- SnSiC2 (P3m1): PW91 (remark: doubtful: it includes the strain energy of another functional's geometry) enthalpy of formation 0.5 eV atom⁻¹
- MgSnSSe (R3m): PBE (remark: doubtful: it includes the strain energy of another functional's geometry) enthalpy of formation -0.8 eV atom⁻¹
- W2SeTe3 (C2/m): rev-vdW-DF2 enthalpy of formation -0.2 eV atom⁻¹
- KAg2SbTe4 (I-42m): SevenNet-l3i5 (machine-learned potential) enthalpy of formation -0.3 eV atom⁻¹